With rev-vdW-DF2, we obtain for a Hf substitutional on Ti (Hf_Ti) (site 1 of 2) in SrTi4O8 [R-3m] (1/8 substitution) a density of states within about 0.4 eV of the Fermi energy of 0.635 states/eV per atom. With r²SCAN+SOC, we obtain for Hg substituting for Al in NbWAlC [P-3m1] (1 in 8) a density of states within about 0.4 eV of the Fermi energy of 0.401 states/eV per atom.